Computed values

AcAsO4 (space group P21/c) by r2SCAN → computed SOC-corrected minimum direct gap 5.03 eV
Pb4Zr2Sb2O13 (space group Imm2) by r2SCAN → computed SOC-corrected minimum direct gap 2.46 eV
Rb3Ta3O6(BO3)2 (space group P-62m) by r2SCAN → computed SOC-corrected minimum direct gap 3.29 eV
SrSbO2F (space group P21/m) by r2SCAN → computed SOC-corrected minimum direct gap 3.45 eV
K2SnS3 (space group P-1) by r2SCAN+rVV10 → computed SOC-corrected minimum direct gap 2.74 eV
Hg2SIBr (space group C2/m) by r2SCAN+rVV10 → computed SOC-corrected minimum direct gap 1.37 eV
LiTlSrO3 (space group P21/m) by r2SCAN → computed SOC-corrected minimum direct gap 1.88 eV
K3IO5 (space group P4/nmm) by r2SCAN → computed SOC-corrected minimum direct gap 2.04 eV